DFT results

Within r2SCAN, for one domain at 0 K, YAl₂N₃ [Cmc2₁] is found to have a magnitude of d33 along [001] of 8.9 pC/N.

Within AMSET without the carriers' screening of phonons (r2SCAN's bands fitted to HSE06's, with spin-orbit coupling), GeSiSe₃ [C2/m] is found to have an electron drift mobility μ computed using AMSET at a carrier density of 10¹⁹ cm⁻³ and 600 K of 33 cm²/Vs.

Within r2SCAN+rVV10, Cs₂Mg₈Te₉ (111) [Pm3̄m] is found to have a specific surface energy of 0.3 J m⁻².

Within r²SCAN, MgMnTeO₆ [P312] (remark: without scattering by spins) is found to have an aa component of the lattice thermal conductivity tensor at room temperature (BTE with r2SCAN force constants) of 16.37 W/(m K), a lattice thermal cond. κ_latt ∥ b (T = 300 K, r2SCAN, Boltzmann eq.) of 16.37 W/(m K), a phonon thermal conductivity along the c axis at room temperature from r2SCAN Boltzmann transport calculations of 6.65 W/(m K), a κL (avg., isotopically pure, 300 K, r2SCAN-BTE) of 13.46 W/(m K) and a lattice thermal conductivity along the most conductive direction at room temperature (BTE, r2SCAN) of 16.37 W/(m K).